Fe1 Ge2 in I4/mcm; r²SCAN; states at the Fermi level 0.15 per eV per atom
Li8HgAl2 in R-3m; r²SCAN; states at the Fermi level 0.37 per eV per atom